First-principles data

Formula; Symmetry; System; Method; Remark; Specific surface energy [J/m2]
calcium zinc antimonide (CaZn2Sb2); P-3m1; (11-20)-oriented surface, 8.8 Å film; MACE-MPA-0 (machine-learned potential); -; 0.5
GeSi2N4; P21/m; (010)-oriented surface, 7.4 Å film; DFT-PBEsol; doubtful: it includes the strain energy of another functional's geometry; 2.7